{"compound": "TaNbRe2Si8", "space_group": "P-1", "method": "LAK", "remark": "doubtful: it includes the strain energy of another functional's geometry", "mixing enthalpy with respect to C2/m NbReSi4 and C2/m TaReSi4 [meV per atom]": -0.274}